Computed values

Formula	Space group	Case	Method	Result
silver sulfide AgS2	#205	neutral V_S, 24-atom cell	HSE03	mean density of states in a window of roughly ±0.4 eV centred on E_F 0.409 states/eV per atom
Ge3C4	#8	Ga_Ge (site 4 of 6), 1 in 18	DFT (r2SCAN)	mean density of states in a window of roughly ±0.4 eV centred on E_F 0.163 states/eV per atom
Pt-Cu-Al compound Pt2Cu3Al4	#10	-	DFT-LDA	mean density of states in a window of roughly ±0.4 eV centred on E_F 0.354 states/eV per atom
Mg-La-Y compound Mg9LaY2	#12	-	hybrid DFT (HSE06)	mean density of states in a window of roughly ±0.4 eV centred on E_F 0.693 states/eV per atom
Pt-Pd-Zn compound PtPd9Zn2	#123	-	DFT (PBEsol)	mean density of states in a window of roughly ±0.4 eV centred on E_F 1.105 states/eV per atom
Ta-W-Mo compound TaW2Mo	#216	-	HSE12s	mean density of states in a window of roughly ±0.4 eV centred on E_F 0.383 states/eV per atom
Ta-V-W-Mo compound TaVW4Mo2	#115	-	hybrid DFT (HSE06)	mean density of states in a window of roughly ±0.4 eV centred on E_F 0.364 states/eV per atom
Fe-Co-Al compound FeCo4Al3	#123	neutral Fe_Al (site 1 of 2), 32-atom cell	DFT (r2SCAN)	mean density of states in a window of roughly ±0.4 eV centred on E_F 0.356 states/eV per atom; DOS spin polarization near E_F 21.56 %; total spin magnetic moment of the cell 26.9 μ_B; highest spin moment of any atom 3.038 μ_B
Mg-Y-Au-Zn compound Mg2Y3Au3Zn	#8	-	r2SCAN+SOC	mean density of states in a window of roughly ±0.4 eV centred on E_F 0.661 states/eV per atom
hafnium tantalum vanadium carbide HfTa3V4C8	#6	neutral v_C (site 7 of 8), 32-atom cell	HSEsol	mean density of states in a window of roughly ±0.4 eV centred on E_F 0.330 states/eV per atom
Mg-Mo-Pd compound Mg2MoPd9	#123	-	hybrid DFT (HSE06)	mean density of states in a window of roughly ±0.4 eV centred on E_F 0.451 states/eV per atom
Hf2STe3	#6	As_Te (site 2 of 3), 1 in 12	BEEF-vdW	mean density of states in a window of roughly ±0.4 eV centred on E_F 0.228 states/eV per atom